DFT results

ordered Sn<sub>0.25</sub>Ge<sub>0.75</sub> (C2/m, no. 12)
functional: r2SCAN meta-GGA
remark: doubtful: it includes the strain energy of another functional's geometry
E<sub>f</sub>: 0.08 eV/atom

Sc<sub>3</sub>InGa<sub>2</sub>N<sub>6</sub> (P3m1, no. 156)
functional: DFT (PBEsol)
E<sub>f</sub>: -1.02 eV/atom

HgPb2Sn (Cm)
functional: r2SCAN meta-GGA
remark: doubtful: it includes the strain energy of another functional's geometry
E<sub>f</sub>: 0.08 eV/atom

wolframite indium orthotantalate
functional: DFT (PBE)
E<sub>f</sub>: -2.34 eV/atom

SnSb<sub>2</sub>Te<sub>4</sub> (R-3m, no. 166)
functional: rVV10
E<sub>f</sub>: -0.18 eV/atom
experiment: formation enthalpy -140.4 kJ/mol (298 K, EMF)

CaBe<sub>2</sub>Ge<sub>2</sub> (P4/nmm, no. 129)
functional: DFT (PBE)
remark: doubtful: it includes the strain energy of another functional's geometry
E<sub>f</sub>: -0.28 eV/atom

PdNiSi<sub>2</sub> (Pmmn, no. 59)
functional: PET-OMat-S (machine-learned potential)
E<sub>f</sub>: -0.43 eV/atom

spinel GeNi<sub>2</sub>O<sub>4</sub>
functional: DFT (PBEsol)
remark: doubtful: it includes the strain energy of another functional's geometry
E<sub>f</sub>: -1.19 eV/atom

Rb2PdTe2 (Immm)
functional: rev-vdW-DF2
remark: doubtful: it includes the strain energy of another functional's geometry
E<sub>f</sub>: -0.75 eV/atom

Ga<sub>2</sub>S<sub>2</sub>Se (Cc, no. 9)
functional: DFT (PBEsol)
E<sub>f</sub>: -0.64 eV/atom

Pt3SeS5 (R3)
functional: DFT-LDA
remark: doubtful: it includes the strain energy of another functional's geometry
E<sub>f</sub>: -0.51 eV/atom

VMnN (I4<sub>1</sub>md, no. 109)
functional: DFT (PBE)
remark: doubtful
E<sub>f</sub>: -0.55 eV/atom